crystal  space group  theory  remark  result  experiment
Mo2K3Br9  P63/m  HSE06  -  calculated smallest direct band-gap energy E_g,dir 3.29 eV  -
PdC10N2H8Cl4  P-1  HSE06  -  calculated smallest direct band-gap energy E_g,dir 3.60 eV; calculated band gap in the presence of spin-orbit coupling 3.57 eV  -
Ag2BaBr4  I-42d  r2SCAN+rVV10  -  calculated smallest direct band-gap energy E_g,dir 2.64 eV  -
PuBa2K3O6  C2/m  HSE06  -  calculated smallest direct band-gap energy E_g,dir 3.12 eV  -
AlNaCs2Sb2  Ibam  HSE06  -  calculated smallest direct band-gap energy E_g,dir 1.87 eV; calculated band gap in the presence of spin-orbit coupling 1.60 eV; calculated minimum direct band gap with spin-orbit coupling 1.68 eV  -
C20H14I2N4O2  P-1  HSE06  -  calculated smallest direct band-gap energy E_g,dir 3.29 eV; calculated band gap in the presence of spin-orbit coupling 3.03 eV; calculated minimum direct band gap with spin-orbit coupling 3.24 eV  -
PdCoLa2O6  R-3  r2SCAN+U  -  calculated smallest direct band-gap energy E_g,dir 1.63 eV  -
KH3FPO4  P21/c  HSE06  -  calculated smallest direct band-gap energy E_g,dir 7.79 eV; calculated band gap in the presence of spin-orbit coupling 7.79 eV  -
Sr6AsP2Cl3  C2/m  r2SCAN+rVV10  -  calculated smallest direct band-gap energy E_g,dir 1.78 eV  -
Ga2CdSiO6  C2/c  HSE06  -  calculated smallest direct band-gap energy E_g,dir 4.05 eV; calculated band gap in the presence of spin-orbit coupling 4.01 eV  -
Zn3AsBr3  Pm  HSE06  -  calculated smallest direct band-gap energy E_g,dir 2.16 eV; calculated band gap in the presence of spin-orbit coupling 2.15 eV  -
RaCN2  R-3m  HSE06  -  calculated smallest direct band-gap energy E_g,dir 4.65 eV; calculated band gap in the presence of spin-orbit coupling 3.45 eV; calculated minimum direct band gap with spin-orbit coupling 4.65 eV  -
lead dioxide  C2/m  HSE06  -  calculated smallest direct band-gap energy E_g,dir 0.84 eV; calculated band gap in the presence of spin-orbit coupling 0.77 eV; calculated minimum direct band gap with spin-orbit coupling 0.87 eV  PbO2 (β, P42/mnm): optical gap = 1.7 eV
SnBaB12  Fm-3m  HSE06  -  calculated smallest direct band-gap energy E_g,dir 0.85 eV; calculated band gap in the presence of spin-orbit coupling 0.86 eV; calculated minimum direct band gap with spin-orbit coupling 0.86 eV  -
C15H13N3O4  P21  r2SCAN+rVV10  -  calculated smallest direct band-gap energy E_g,dir 1.81 eV  -
GdScS2I2  Pmm2  HSE06  -  calculated smallest direct band-gap energy E_g,dir 3.00 eV; calculated band gap in the presence of spin-orbit coupling 2.75 eV  -
YbSnP2O8  C2/c  HSE06  -  calculated smallest direct band-gap energy E_g,dir 0.77 eV  -
thorium titanate  C2/c  HSE06  -  calculated smallest direct band-gap energy E_g,dir 5.06 eV; calculated band gap in the presence of spin-orbit coupling 4.87 eV; calculated minimum direct band gap with spin-orbit coupling 5.00 eV  -
C22H28I2N4O2PtS2  P-1  HSE06  -  calculated smallest direct band-gap energy E_g,dir 3.25 eV; calculated band gap in the presence of spin-orbit coupling 2.98 eV; calculated minimum direct band gap with spin-orbit coupling 2.98 eV  -
Rb3KRu2O8  P-3m1  HSE06  -  calculated smallest direct band-gap energy E_g,dir 2.68 eV  -
Nd2Na3SbSe6  C2/m  r2SCAN+rVV10  4f levels left out  calculated smallest direct band-gap energy E_g,dir 2.43 eV; calculated band gap in the presence of spin-orbit coupling 2.18 eV; calculated minimum direct band gap with spin-orbit coupling 2.38 eV  -
troilite (iron(II) sulfide)  -  HSE06  -  calculated smallest direct band-gap energy E_g,dir 2.36 eV  band gap = 0.1 eV (p-type)
CaNaB5O9  P21/c  HSE06  -  calculated smallest direct band-gap energy E_g,dir 7.28 eV; calculated band gap in the presence of spin-orbit coupling 7.28 eV  -
MoCuSbO6  P42nm  HSE06  -  calculated smallest direct band-gap energy E_g,dir 2.23 eV  -
AgBaF5  C2/c  HSE06  -  calculated smallest direct band-gap energy E_g,dir 2.08 eV; calculated band gap in the presence of spin-orbit coupling 2.09 eV  -
TiTl2S4  Pbca  HSE06  -  calculated smallest direct band-gap energy E_g,dir 2.05 eV; calculated band gap in the presence of spin-orbit coupling 1.98 eV; calculated minimum direct band gap with spin-orbit coupling 2.01 eV  -
NaNiCo2F8  Cmmm  HSE06  -  calculated smallest direct band-gap energy E_g,dir 0.55 eV  -
FeTi3Sb2P6O24  R3  r2SCAN+U  -  calculated smallest direct band-gap energy E_g,dir 0.93 eV; calculated band gap in the presence of spin-orbit coupling 0.91 eV  -
Ag2AsCl5  P1  HSE06  -  calculated smallest direct band-gap energy E_g,dir 3.08 eV; calculated band gap in the presence of spin-orbit coupling 2.96 eV  -
PtMnSbO6  Pc  HSE06  -  calculated smallest direct band-gap energy E_g,dir 1.96 eV  -
C16H14CoN8  P21/c  HSE06  -  calculated smallest direct band-gap energy E_g,dir 3.64 eV  -
C12H8N2O4S2  C2/c  HSE06  -  calculated smallest direct band-gap energy E_g,dir 3.16 eV; calculated band gap in the presence of spin-orbit coupling 3.14 eV  -